Task: estimate the r2SCAN result for AuInHfF$_6$ [P2$_1$/c].
Answer: formation energy -3.07 eV/atom

Task: estimate the r2SCAN+rVV10 result for Ag$_2$ZnSnS$_3$ [C2].
Answer: formation energy -0.45 eV/atom

Task: estimate the r2SCAN+U result for Ni$_2$IrO$_4$ [Immm].
Answer: formation energy -1.00 eV/atom

Task: estimate the r2SCAN result for Ni$_4$Si$_7$C [P$\bar{4}$3m].
Answer: formation energy -0.01 eV/atom